Computed values

[HISS] near-interfacial nitrogen vacancy in the Al2O3/Al0.25Ga0.75N(0001) system, 6.1 Å deep in Al0.25Ga0.75N from interface 2, the N-polar (000-1) face of Al0.25Ga0.75N in contact with Al2O3, coordinated by 1 Al and 3 Ga (remark: one site in one model; the same calculation in HSE06 missed its lab check): Et − Ev (+3/+1), Al0.25Ga0.75N = 0.99 eV, Et − Ev (+1/0), Al0.25Ga0.75N = 3.84 eV, Et − Ev (0/-1), Al0.25Ga0.75N = 4.08 eV
[TASK] vacant N site near the interface of Si3N4 on both polar faces of Al0.25Ga0.75N, N-face (000-1) Al0.25Ga0.75N/a-Si3N4 interface 2, site 2.3 Å into the Si3N4, bonded to 3 Si (remark: one site in one model; one charge is only metastable; the glass itself may hold the carrier; the defect moves or rebonds away from this site; not converged with the cell's size; the same calculation in HSE06 missed its lab check): Et − Ev (-1/-3), Al0.25Ga0.75N = 4.65 eV, Et − Ev (-2/-3), Al0.25Ga0.75N = 3.99 eV
[HISS] N dangling bond (backed by two Al and one Ga) near the interface of SiO2 on the polar faces of Al0.25Ga0.75N, 1.0 Å deep in Al0.25Ga0.75N, interface 2, N-face (000-1) Al0.25Ga0.75N/SiO2 (remark: one site in one model; the same calculation in HSE06 failed its lab check on Si and SiC): Et − Ev (0/-1), Al0.25Ga0.75N = 2.23 eV